SiO2(101) (α-cristobalite, 4.9 single silanols/nm²), band of the Mo-N stretch of N bonded to two C and Mo (3 modes per cell) at the reacting site before the step O-Mo(NMe2)3* → O-MoH(NMe2)2* + MeN=CH2 (earlier: Mo(NMe2)4 binds at O-H and loses NMe2 as HNMe2), 1.6 nm² cell; DFT (PBEsol) (remark: not checked against measurements; less sure, as it couples to atoms that were held; rough, from few k-points); infrared intensity (per cell, summed over both in-plane directions) 71 km/mol
H-saturated Si(100)-2×1 (two H per dimer, one on each Si), band of the antisymmetric Mo-N stretch of N bonded to C and Mo (mixed with the C-N stretch of N bonded to C and Mo; rock of CH3 bonded to C; one mode per cell) at the reacting site after the step Si-H* + Mo(NtBu)2(NMe2)2 → Si-Mo(NtBu)2(NMe2)* + HNMe2, 1.2 nm² cell; DFT (PBEsol) (remark: not checked against measurements; the product may have lower forms); infrared intensity (per cell, field normal to the surface) 0.1 km/mol